Simulation summary

[MACE-MPA-0+D3(BJ) (machine-learned potential)] Ca2Pb3O8 [C2/m]: mean atomic volume = 15.5 Å³/atom
[PBEsol] MgZnTe2 [I-42d]: mean atomic volume = 30.6 Å³/atom
[vdW-DF-cx] TiMoS3Se [P3m1], +1.5% strain applied along the [11-20] axis: mean atomic volume = 18.8 Å³/atom
[HSE06] Rb2SCl4IBr [I4mm]: mean atomic volume = 31.9 Å³/atom
[PBEsol] SrTiNiAs2 [I-4m2]: mean atomic volume = 19.5 Å³/atom
[PET-MAD-S 1.6 (machine-learned potential)] Mo2Al [Fmmm]: mean atomic volume = 15.3 Å³/atom
[rigid-ion Morse (force field)] SnGeSiO6 [P312], -4.5% biaxial strain parallel to (0001): mean atomic volume = 9.3 Å³/atom
[PBEsol] W3MoCo2 [Fmm2]: mean atomic volume = 13.8 Å³/atom